DFT results

rhombohedral CsO3Br [R3m]
functional: HSE06
lattice constant a: 6.576 Å
lattice constant c: 8.530 Å
density: 4.067 g/cm³
mean distance to the nearest neighbour: 1.971 Å
shortest distance between two atoms: 1.646 Å
observed: a = 6.506, c = 8.23 Å (hexagonal)